Formula, System, Functional, Ge 4p component of the MO hosting the attached electron after dissociation of the anion [%], RMS radius of the excess-electron orbital in the fragmented anion [Å]
gaseous GeH2(NMe3), name: dihydrido(trimethylamine)germanium, ωB97M-V//ωB97X-D3(BJ), 99, 2.0